Computed values

1. perovskite FeO₃Ti (Pnma), biaxial ε_∥ = -1%, (100) plane: DFT-PBEsol (remark: not the ground state) highest spin moment of any atom 3.582 μ_B, strain energy 1.817 meV per atom, half-trace of the in-plane stress tensor (compression negative) -2.637 GPa; vs expt.: unstrained FeO3Ti (ilmenite, R-3): ordered moment = 4 μB (for Fe)
2. LiMn₃NaO₇ (Fmmm): DFT (r2SCAN) highest spin moment of any atom 2.900 μ_B
3. CoNi₅Y₂ (R3m): DFT-PBE highest spin moment of any atom 1.330 μ_B
4. F₄InMn (P-43m): DFT-PBEsol highest spin moment of any atom 4.203 μ_B
5. Mn₃S₂Se (I-4m2): DFT (LDA) (remark: not the ground state) highest spin moment of any atom 4.811 μ_B
6. AsCuNiO₄ (P2₁/c): DFT (r2SCAN) highest spin moment of any atom 1.670 μ_B
7. O₄TiV (Cmmm): PBEsol+U highest spin moment of any atom 0.995 μ_B
8. Cr₃FeMn₂O₈ (R-3m): PBE+U highest spin moment of any atom 4.540 μ_B
9. FeNa₂O₈Se₂ (C2/c): DFT (r2SCAN) highest spin moment of any atom 3.680 μ_B
10. Al₂MnTe₄ (Fmm2), biaxial ε_∥ = -0.8%, (001) plane: AM05+U highest spin moment of any atom 4.493 μ_B
11. CuS₂V (P-3m1): hybrid DFT (HSE06) (remark: not the ground state) highest spin moment of any atom 1.761 μ_B
12. Bi₂FeK₄ (C222₁): DFT-PBE highest spin moment of any atom 3.090 μ_B